Simulation summary

At the harmonic transition-state theory on r²SCAN+rVV10//rev-vdW-DF2 level, the reaction Rh(acac)(cod)* → Rh(cod)* + acac* on Rh(111) precovered with 5.7 NH per nm² (1.57 nm² cell, acac: acetylacetonate, cod: 1,5-cyclooctadiene) (remark: the same calculation in rev-vdW-DF2 missed its lab check on clean surfaces' barriers; any barrier to entering the layer is left out; the slab's lower magnetic state isn't used; may be too fast, as any rise to the separated fragments isn't counted) shows a common logarithm of the reaction probability per surface collision from the gas phase at 300 °C, layer blocking not included of 0.0. According to harmonic transition-state theory on RPBE//rev-vdW-DF2, CH$_{3}$CH$_{2}$I(a) → CH$_{2}$CH$_{2}$I(a) + H(a) on the Mo(110) surface with a preadsorbed iodine density of 5.3 atoms/nm² (1.12 nm² cell) (remark: the barrier may be too high, as the path starts above the reactants' lowest state; any barrier to entering the layer is left out; the saddle is mainly another motion than the bond's breaking; further bonds break past the saddle) has a common logarithm of the reaction probability per surface collision from the gas phase at 300 °C, layer blocking not included of -13.8.